{"formula": "Ti-W-Ru compound TiWRu₆", "sg": "P4/mmm", "xc": "PBEsol", "elastic constant C33 [GPa]": 430.3, "elastic constant C44 [GPa]": 183.5, "Poisson's ratio (Hill average)": 0.293, "longitudinal speed of sound in a polycrystal [km/s]": 6.299, "transverse speed of sound in a polycrystal [km/s]": 3.411, "elastic Debye temperature [K]": 471.7}
{"formula": "tantalum sulfide Ta₃S₂", "sg": "I4/mmm", "xc": "rVV10", "elastic constant C33 [GPa]": 61.47, "elastic constant C44 [GPa]": 24.52, "Poisson's ratio (Hill average)": 0.224}
{"formula": "Zr-Ir-In compound ZrIr₂In", "sg": "P4/mmm", "xc": "HSE06", "elastic constant C33 [GPa]": 360.7, "elastic constant C44 [GPa]": 86.18, "Poisson's ratio (Hill average)": 0.311, "longitudinal speed of sound in a polycrystal [km/s]": 4.842, "transverse speed of sound in a polycrystal [km/s]": 2.536, "elastic Debye temperature [K]": 328.7}
{"formula": "copper zirconium arsenide CuZr₂As₃", "sg": "P-4m2", "xc": "PBEsol", "elastic constant C33 [GPa]": 195.9, "elastic constant C44 [GPa]": 30.69, "Poisson's ratio (Hill average)": 0.316, "longitudinal speed of sound in a polycrystal [km/s]": 5.162, "transverse speed of sound in a polycrystal [km/s]": 2.676, "elastic Debye temperature [K]": 341.2}
{"formula": "Zr-Ti-Ru compound ZrTi₂Ru₃", "sg": "P4/mmm", "xc": "PBEsol", "elastic constant C33 [GPa]": 390.2, "elastic constant C44 [GPa]": 78.29, "Poisson's ratio (Hill average)": 0.307, "longitudinal speed of sound in a polycrystal [km/s]": 6.216, "transverse speed of sound in a polycrystal [km/s]": 3.283, "elastic Debye temperature [K]": 442.6}
{"formula": "CaHfIr2Al", "sg": "I-4m2", "xc": "PBEsol", "elastic constant C33 [GPa]": 231.7, "elastic constant C44 [GPa]": 30.80, "Drude plasma energy (mean over directions) [eV]": 3.745, "Drude plasma energy (in the basal plane) [eV]": 3.481, "Drude plasma energy (along c) [eV]": 4.224, "resistivity times mean free path, ρλ (mean over directions) [10⁻¹⁶ Ω m²]": 17.26}
{"formula": "Ta-Nb-Ru-Rh compound TaNbRu₄Rh₂", "sg": "P4/mmm", "xc": "PBEsol", "elastic constant C33 [GPa]": 414.1, "elastic constant C44 [GPa]": 211.0, "Poisson's ratio (Hill average)": 0.283, "longitudinal speed of sound in a polycrystal [km/s]": 6.221, "transverse speed of sound in a polycrystal [km/s]": 3.423, "elastic Debye temperature [K]": 468.4}
{"formula": "W4TiC5", "sg": "P-6m2", "xc": "PBEsol", "elastic constant C33 [GPa]": 873.3, "elastic constant C44 [GPa]": 180.2, "Poisson's ratio (Hill average)": 0.252, "longitudinal speed of sound in a polycrystal [km/s]": 6.917, "transverse speed of sound in a polycrystal [km/s]": 3.982, "elastic Debye temperature [K]": 604.8}
{"formula": "strontium scandium hafnium oxide SrSc₂HfO₆", "sg": "R3", "xc": "PBEsol", "elastic constant C33 [GPa]": 209.1, "elastic constant C44 [GPa]": 63.98, "Poisson's ratio (Hill average)": 0.303, "longitudinal speed of sound in a polycrystal [km/s]": 6.440, "transverse speed of sound in a polycrystal [km/s]": 3.425, "elastic Debye temperature [K]": 488.5}
{"formula": "Ba-Ca-Mg compound Ba₃CaMg₂", "sg": "P4/mmm", "xc": "PBEsol", "elastic constant C33 [GPa]": 20.08, "elastic constant C44 [GPa]": 16.64, "Drude plasma energy (mean over directions) [eV]": 2.630, "Drude plasma energy (in the basal plane) [eV]": 2.876, "resistivity times mean free path, ρλ (mean over directions) [10⁻¹⁶ Ω m²]": 25.36, "resistivity times mean free path, ρλ (in the basal plane) [10⁻¹⁶ Ω m²]": 21.53}
{"formula": "strontium bismuth oxide SrBi₂O₆", "sg": "P-31m", "xc": "PBEsol", "elastic constant C33 [GPa]": 80.62, "elastic constant C44 [GPa]": 35.47, "Poisson's ratio (Hill average)": 0.305, "longitudinal speed of sound in a polycrystal [km/s]": 4.290, "transverse speed of sound in a polycrystal [km/s]": 2.274, "elastic Debye temperature [K]": 300.1}
{"formula": "Pd-Pt-Ag-In compound PdPtAgIn", "sg": "I4/mmm", "xc": "PBEsol", "elastic constant C33 [GPa]": 185.1, "elastic constant C44 [GPa]": 81.45, "Poisson's ratio (Hill average)": 0.372, "longitudinal speed of sound in a polycrystal [km/s]": 4.077, "transverse speed of sound in a polycrystal [km/s]": 1.838, "elastic Debye temperature [K]": 243.1}
{"formula": "Ir-In-Al compound Ir₅InAl₄", "sg": "P4/mmm", "xc": "PBEsol", "elastic constant C33 [GPa]": 337.5, "elastic constant C44 [GPa]": 107.7, "Poisson's ratio (Hill average)": 0.294, "longitudinal speed of sound in a polycrystal [km/s]": 5.194, "transverse speed of sound in a polycrystal [km/s]": 2.803, "elastic Debye temperature [K]": 386.3}
{"formula": "Zr-Nb-Zn compound Zr₃NbZn₂", "sg": "P4/mmm", "xc": "PBEsol", "elastic constant C33 [GPa]": 137.0, "elastic constant C44 [GPa]": 63.99, "Drude plasma energy (mean over directions) [eV]": 4.456, "Drude plasma energy (in the basal plane) [eV]": 5.001, "Drude plasma energy (along c) [eV]": 3.089, "resistivity times mean free path, ρλ (mean over directions) [10⁻¹⁶ Ω m²]": 10.56}
{"formula": "Ti-Pt-Li compound Ti₄PtLi", "sg": "P4/mmm", "xc": "PBEsol", "elastic constant C33 [GPa]": 70.21, "elastic constant C44 [GPa]": 64.86, "Poisson's ratio (Hill average)": 0.272, "longitudinal speed of sound in a polycrystal [km/s]": 4.387, "transverse speed of sound in a polycrystal [km/s]": 2.456, "elastic Debye temperature [K]": 321.0}
{"formula": "Hf4Al", "sg": "I4/m", "xc": "HSE06", "elastic constant C33 [GPa]": 154.9, "elastic constant C44 [GPa]": 87.19, "Poisson's ratio (Hill average)": 0.271, "longitudinal speed of sound in a polycrystal [km/s]": 3.978, "transverse speed of sound in a polycrystal [km/s]": 2.229, "elastic Debye temperature [K]": 266.5}